Simulation summary

According to r2SCAN, an In atom (bonded to 6 O; to 7 O without the defect; 2.47 Å from the defect) at an O vacancy (charge +2; the missing O was bonded to 4 In; nearest metals In at 2.2 Å, In at 2.3 Å, In at 2.3 Å, In at 2.5 Å and In at 3.6 Å) in indium gallium oxide (amorphous, 2 In per 1 Ga) (remark: such values missed their lab check, which had only other elements; a learned potential made the glass) has a QCC C_Q for In-115 of -160 MHz and a η (EFG) of 0.47.
According to r2SCAN, an In atom (bonded to 5 O; 2.56 Å from the defect) at an O vacancy (charge 0; the missing O was bonded to 2 In, 1 Ga and 1 Zn; nearest metals Ga at 1.5 Å, In at 2.1 Å, In at 2.6 Å, Zn at 2.9 Å and Zn at 3.0 Å) in amorphous In-Ga-Zn-O (In:Ga:Zn = 3:2:1) (remark: such values missed their lab check, which had only other elements; a learned potential made the glass; the sign means little, as η is near 1) has a QCC C_Q for In-115 of -327 MHz and a η (EFG) of 0.91.
At the LAK on r2SCAN geometries level, an In atom (with a share of the trapped electrons; neighbours O at 2.11, 2.18, 2.22 and 2.32 Å; nearest metal In at 2.96 Å; 2.6 Å from the defect) at interstitial H (charge -1; as a hydroxyl; nearest metals Ga at 2.4 Å, In at 2.5 Å, In at 2.6 Å, Ga at 3.1 Å and In at 3.2 Å) in indium gallium oxide (amorphous, 1 In per 1 Ga) (remark: such values missed their lab check, which had only other elements; a learned potential made the glass; metals trap two of the electrons, and in HSE06 such forms are almost never as stable as charge +1; includes a lasting rearrangement of the glass; the sign means little, as η is near 1) shows a QCC C_Q for In-115 of -154 MHz and a η (EFG) of 0.81.
According to LAK on r2SCAN geometries, an In atom (bonded to 6 O at 2.13 to 2.27 Å) in amorphous In-Ga-Zn-O (In:Ga:Zn = 3:1:1) (defect-free, melt-quenched sample 5) (remark: such values missed their lab check, which had only other elements; a learned potential made the glass) has a QCC C_Q for In-115 of -118 MHz.
According to LAK on r2SCAN geometries, an In atom (bonded to 5 O and 1 H; to 6 O without the defect; 2.12 Å from the defect) at an O vacancy holding one H (charge +1; as H on metal; the missing O was bonded to 4 In; nearest metals In at 2.2 Å, In at 2.3 Å, In at 2.3 Å, In at 2.4 Å and In at 3.6 Å) in indium gallium oxide (amorphous, 3 In per 1 Ga) (remark: such values missed their lab check, which had only other elements; a learned potential made the glass; the sign means little, as η is near 1) has a QCC C_Q for In-115 of -244 MHz.
At the HSE06 on r2SCAN geometries level, an In atom (bonded to 5 O; 3.48 Å from the defect) at interstitial H (charge -1; as a hydroxyl; nearest metals Zn at 2.3 Å, Zn at 2.6 Å, In at 2.7 Å, In at 2.9 Å and In at 2.9 Å) in amorphous In-Ga-Zn-O (In:Ga:Zn = 5:1:6) (remark: such values missed their lab check, which had only other elements; a learned potential made the glass; it may ionize in a larger cell; metals trap two of the electrons, and in HSE06 such forms are almost never as stable as charge +1; includes a lasting rearrangement of the glass) shows a QCC C_Q for In-115 of 205 MHz.
At the r2SCAN with semicore states level, an In atom (bonded to 5 O at 2.00 to 2.39 Å) in amorphous In-Ga-Zn-O (In:Ga:Zn = 1:2:1) (defect-free, melt-quenched sample 5) (remark: such values missed their lab check, which had only other elements; a learned potential made the glass; the sign means little, as η is near 1) shows a QCC C_Q for In-115 of 447 MHz.
According to HSE06 on r2SCAN geometries, an In atom (bonded to 5 O; 3.33 Å from the defect) at an O vacancy holding one H (charge +1; as H on metal; the missing O was bonded to 2 In and 2 Zn; nearest metals In at 1.9 Å, Zn at 2.0 Å, Zn at 2.4 Å, In at 2.6 Å and Ga at 3.5 Å) in amorphous In-Ga-Zn oxide (In:Ga:Zn = 5:1:3) (remark: such values missed their lab check, which had only other elements; a learned potential made the glass) has a QCC C_Q for In-115 of -175 MHz.
At the HSE06 on r2SCAN geometries level, an In atom (bonded to 6 O; 3.75 Å from the defect) at an O vacancy holding one H (charge -1; as H on metal; the missing O was bonded to 1 In and 3 Zn; nearest metals Zn at 1.7 Å, Zn at 1.9 Å, In at 2.1 Å, Zn at 2.6 Å and Zn at 2.9 Å) in indium zinc oxide (amorphous, 1 In per 5 Zn) (remark: such values missed their lab check, which had only other elements; a learned potential made the glass; it may ionize in a larger cell; metals trap two of the electrons, and in HSE06 such forms are almost never as stable as charge +1) shows a QCC C_Q for In-115 of -189 MHz.
According to HSE06 on r2SCAN geometries, an In atom (neighbours O at 2.09, 2.13, 2.16 and 2.45 Å; H at 1.74 Å; nearest metal Zn at 3.29 Å; 1.74 Å from the defect) at interstitial H (charge -1; as H on metal; nearest metals In at 1.7 Å, Zn at 2.7 Å, Zn at 2.9 Å, Ga at 3.3 Å and Ga at 3.8 Å) in amorphous In-Ga-Zn-O (In:Ga:Zn = 2:3:1) (remark: such values missed their lab check, which had only other elements; a learned potential made the glass; usually not the lowest form at this charge; includes a lasting rearrangement of the glass) has a QCC C_Q for In-115 of -408 MHz and a η (EFG) of 0.18.
According to LAK on r2SCAN geometries, an In atom (bonded to 5 O at 2.03 to 2.22 Å) in amorphous In-Zn oxide (In:Zn = 2:1) (defect-free, quenched sample 3) (remark: such values missed their lab check, which had only other elements; a learned potential made the glass) has a QCC C_Q for In-115 of 338 MHz.
According to r2SCAN, an In atom (bonded to 4 O; to 5 O without the defect; 3.31 Å from the defect) at an O vacancy with one H 2.7 Å away (charge -1; as H on metal; the missing O was bonded to 2 In and 1 Zn; the metals nearest to the vacant site are Zn at 1.7 Å, In at 1.7 Å, In at 2.3 Å, Zn at 3.2 Å and In at 3.3 Å) in low-density a-InGaZnO4 (ρ = 5.53 g/cm³) (remark: such values missed their lab check, which had only other elements; a learned potential made the glass; metals trap two of the electrons, and in HSE06 such forms are almost never as stable as charge +1; the sign means little, as η is near 1) has a QCC C_Q for In-115 of -236 MHz and a η (EFG) of 0.90.